Q: What does r2SCAN+rVV10 give for a (001)-oriented SrRuO3/P4mm-BaTiO3/SrRuO3 heterostructure with SrO-terminated electrodes under short-circuit boundary conditions (25 cation planes thick, ending in TiO2, cubic perovskite SrRuO3 strained to fit the film, abrupt single-domain model, at the interface that the polarization points away from) (remark: not checked against measurements)?
A: The areal density of contacts from the film's Ti to the electrode's O is 6.4 per nm², the shortest length of contacts from the film's Ti to the electrode's O is 2.00 Å, the mean length of contacts from the film's Ti to the electrode's O is 2.00 Å, the areal density of contacts from the film's O to the electrode's Sr is 25.4 per nm², the shortest length of contacts from the film's O to the electrode's Sr is 2.68 Å and the mean length of contacts from the film's O to the electrode's Sr is 2.68 Å.